Calculated properties

AlRuO4 [I41md] by r²SCAN → gain of a spin spiral over the lowest collinear order 0.0 meV per magnetic atom, twist of the spin spiral 0 ° per nm, angle from collinear of the spiral's nearest spins that turn 0.00 °, share of a twist's cost that competing couplings take away 65 %
Sr₂IrO₅ [Pnma] by r²SCAN → gain of a spin spiral over the lowest collinear order 2.3 meV per magnetic atom, period of the spin spiral 20 Å, angle from collinear of the spiral's nearest spins that turn 49 °, twist of the spin spiral 177 ° per nm
MnCoNi₂Ge₂ [P3̄m1] by r²SCAN → gain of a spin spiral over the lowest collinear order 0.0 meV per magnetic atom, twist of the spin spiral 0 ° per nm, angle from collinear of the spiral's nearest spins that turn 0.00 °
Mg₁₀Mn₂V₃O₁₅ [Cm] by r2SCAN+U → gain of a spin spiral over the lowest collinear order 3.7 meV per magnetic atom, angle from collinear of the spiral's nearest spins that turn 80 °
FeCo₂Ga₄ [Cmmm] by r²SCAN → gain of a spin spiral over the lowest collinear order 0.0 meV per magnetic atom, twist of the spin spiral 0 ° per nm, angle from collinear of the spiral's nearest spins that turn 0.00 °
PbFe₄TeO₉ [Pmc2₁] by r²SCAN → gain of a spin spiral over the lowest collinear order 19.6 meV per magnetic atom
Na₂FeAlMo₂O₁₀ [P6̄m2] by r2SCAN+U → gain of a spin spiral over the lowest collinear order 15.7 meV per magnetic atom, twist of the spin spiral 366 ° per nm, period of the spin spiral 10 Å, angle from collinear of the spiral's nearest spins that turn 60 °
Mn2Ni [Pnma] by r²SCAN → gain of a spin spiral over the lowest collinear order 0.0 meV per magnetic atom, share of a twist's cost that competing couplings take away 100 %, angle from collinear of the spiral's nearest spins that turn 0.00 °, twist of the spin spiral 0 ° per nm
Bi8IrO15 [P1] by r²SCAN → gain of a spin spiral over the lowest collinear order 0.0 meV per magnetic atom, twist of the spin spiral 0 ° per nm, angle from collinear of the spiral's nearest spins that turn 0.00 °, share of a twist's cost that competing couplings take away 35 %
Mn2CoIrSi2 [Pmn21] by r²SCAN → gain of a spin spiral over the lowest collinear order 0.0 meV per magnetic atom, twist of the spin spiral 0 ° per nm, angle from collinear of the spiral's nearest spins that turn 0.00 °, share of a twist's cost that competing couplings take away 25 %
Mn₄CoGe [Cmmm] by r²SCAN → gain of a spin spiral over the lowest collinear order 0.0 meV per magnetic atom, twist of the spin spiral 0 ° per nm, angle from collinear of the spiral's nearest spins that turn 0.00 °, share of a twist's cost that competing couplings take away 50 %
Sr4Ni3O9 [P321] by r2SCAN+U → gain of a spin spiral over the lowest collinear order 0.0 meV per magnetic atom, angle from collinear of the spiral's nearest spins that turn 0.00 °, twist of the spin spiral 0 ° per nm
MnTe₆O₁₃ [R3̄] by r2SCAN+U → gain of a spin spiral over the lowest collinear order 0.0 meV per magnetic atom, share of a twist's cost that competing couplings take away 0.00 %, angle from collinear of the spiral's nearest spins that turn 0.00 °, twist of the spin spiral 0 ° per nm
Cu₂FeRh₃O₇ [R3m] by r2SCAN+U → gain of a spin spiral over the lowest collinear order 16.8 meV per magnetic atom, twist of the spin spiral 384 ° per nm, period of the spin spiral 9 Å, angle from collinear of the spiral's nearest spins that turn 61 °
orthorhombic LaTiO₃ [Pnma] by r2SCAN+U → gain of a spin spiral over the lowest collinear order 0.0 meV per magnetic atom, share of a twist's cost that competing couplings take away 5 %, angle from collinear of the spiral's nearest spins that turn 0.00 °, twist of the spin spiral 0 ° per nm
AgFeF₅ [P1̄] by r2SCAN+U → gain of a spin spiral over the lowest collinear order 0.0 meV per magnetic atom, twist of the spin spiral 0 ° per nm, angle from collinear of the spiral's nearest spins that turn 0.00 °, share of a twist's cost that competing couplings take away 5 %
Li₂Cu₃O₄ [C2/m] by r2SCAN+U → gain of a spin spiral over the lowest collinear order 0.9 meV per magnetic atom, twist of the spin spiral 182 ° per nm, period of the spin spiral 20 Å, angle from collinear of the spiral's nearest spins that turn 52 °
Fe₅Al₆ [Immm] by r²SCAN → gain of a spin spiral over the lowest collinear order 0.0 meV per magnetic atom, angle from collinear of the spiral's nearest spins that turn 0.00 °, twist of the spin spiral 0 ° per nm
MgNiMnO4 [Pmma] by r2SCAN+U → gain of a spin spiral over the lowest collinear order 0.7 meV per magnetic atom, twist of the spin spiral 62 ° per nm, period of the spin spiral 58 Å, angle from collinear of the spiral's nearest spins that turn 77 °
NaCaGd₂Y₃O₅Br₂Cl₄ [Cm] by r²SCAN → gain of a spin spiral over the lowest collinear order 3.3 meV per magnetic atom, twist of the spin spiral 232 ° per nm, period of the spin spiral 16 Å, angle from collinear of the spiral's nearest spins that turn 89 °
ZnMnO2 [R-3m] by r2SCAN+U → gain of a spin spiral over the lowest collinear order 1.2 meV per magnetic atom, period of the spin spiral 10 Å, angle from collinear of the spiral's nearest spins that turn 73 °, twist of the spin spiral 348 ° per nm
φ-Mn₃Al₁₀ by r²SCAN → gain of a spin spiral over the lowest collinear order 0.0 meV per magnetic atom, twist of the spin spiral 0 ° per nm, angle from collinear of the spiral's nearest spins that turn 0.00 °
HgReCl₆ [P3₁12] by r2SCAN+rVV10 → gain of a spin spiral over the lowest collinear order 4.5 meV per magnetic atom, period of the spin spiral 10 Å, twist of the spin spiral 369 ° per nm
Fe₂Ti₈O₁₉ [C2/m] by r2SCAN+U → gain of a spin spiral over the lowest collinear order 2.4 meV per magnetic atom, period of the spin spiral 9 Å, angle from collinear of the spiral's nearest spins that turn 59 °, twist of the spin spiral 406 ° per nm